crystal & symmetry & system & method & formation energy [eV/atom] & observed \\
\hline
Pb(SCN)2 & C2/c & - & r2SCAN+rVV10 & 0.04 & formation enthalpy = 115.06 kJ/mol, or 0.17036 eV/atom \\
P4S3Br2 & R3m & - & r2SCAN+D4 & -0.16 & - \\
NbI$_{3}$Br & Cmc2$_{1}$, no. 36 & - & r2SCAN+D4 & -0.71 & - \\
Cs2KAcI6 & P21/c & - & r2SCAN+rVV10 & -1.78 & - \\
TlZnCl$_{4}$ & P1, no. 1 & - & rev-vdW-DF2 & -1.08 & - \\
Y$_{2}$MnO$_{2}$I$_{4}$ & P$\bar{4}$m2, no. 115 & - & r2SCAN+rVV10 & -2.27 & - \\
CoRuBr$_{6}$ & C2, no. 5 & - & r2SCAN+U+rVV10 & -0.48 & - \\
WMnB & P4/mbm, no. 127 & ISPIN = 1 & r2SCAN & -0.14 & - \\
LiSr2Ag & Fm-3m & - & r2SCAN & -0.09 & - \\
lithium calcium germanate & I$\bar{4}$2m, no. 121 & - & r2SCAN+rVV10 & -2.50 & - \\
Ca2MnAlO5 & Ima2 & - & PBE & -2.65 & - \\
CsGaSe3 & P21/c & - & r2SCAN+rVV10 & -0.94 & - \\
Ba$_{3}$ZrRuO$_{7}$ & I4mm, no. 107 & - & r2SCAN & -2.82 & - \\
MgCoGa2 & P-421m & - & PBE & -0.24 & - \\
ThPt$_{5}$Ga & R$\bar{3}$m, no. 166 & - & r2SCAN & -0.85 & - \\
CsVH$_{3}$ & Ama2, no. 40 & - & r2SCAN+rVV10 & -0.10 & - \\